Simulation summary

scandium hafnium germanide Sc₅Hf₅Ge₆ (Amm2, orthorhombic), (231) facet by r²SCAN -> specific surface energy 1.6 J/m^2
ordered Mg₀.₅Hg₀.₅GeP₂ (I-4, tetragonal), (116) facet by r2SCAN+rVV10 -> specific surface energy 0.9 J/m^2
copper vanadium sulfide Cu₃VS₄ (P-43m, cubic), (211) facet by r²SCAN (remark: may be polar) -> specific surface energy 0.7 J/m^2
Ag₂HgSiTe₂Se₂ (C2, monoclinic), (001) facet by r²SCAN -> specific surface energy 0.2 J/m^2
intermetallic PrZnGa₃ (I4mm, tetragonal), (112) facet by r²SCAN -> specific surface energy 0.8 J/m^2
alpha-PbO2-type germanium dioxide, (021) facet by r²SCAN -> specific surface energy 1.3 J/m^2
Sr₂Si₅N₈ (Cc, monoclinic), (110) facet by r2SCAN+rVV10 -> specific surface energy 1.9 J/m^2
Ti₆CSe₂ (P-62m, hexagonal), (10-10) facet by r²SCAN -> specific surface energy 1.0 J/m^2
BaMgScF7 (P21/c), (11-1) surface by r2SCAN+U -> specific surface energy 0.5 J/m^2
strontium tin nitride Sr₄SnN₄ (P2₁/c, monoclinic), (001) facet by r²SCAN -> specific surface energy 0.8 J/m^2
CuHg₂BS₄ (I-4, tetragonal), (100) facet by r²SCAN -> specific surface energy 0.3 J/m^2
barium terbium tungsten oxide Ba₂TbWO₆ (Fm-3m, cubic), (100) facet by r²SCAN -> specific surface energy 1.1 J/m^2
A15 V₃Pt, (110) facet by r²SCAN -> specific surface energy 2.8 J/m^2
zirconium palladium antimonide ZrPdSb (Pnma, orthorhombic), (112) facet by r²SCAN -> specific surface energy 1.2 J/m^2
Ta6Mo (C2/m), (001) surface by r²SCAN -> specific surface energy 2.8 J/m^2
potassium terbium telluride KTbTe₄ (P4/nbm, tetragonal), (112) facet by GGA-PBEsol -> specific surface energy 0.4 J/m^2